Calculated properties

- CsCl-type PdAl, +1.6% biaxial strain in (001), no Poisson relaxation: GW (G0W0 from PBEsol) calculated band gap 0.00 eV
- antimony telluride (Sb₂Te₃) in #167, +2% strain along [11̄00], no Poisson relaxation: DFT-PBEsol calculated band gap 0.00 eV [lab value: unstrained Sb2Te3 (tetradymite, R-3m): band gap 0.3 eV (298 K)]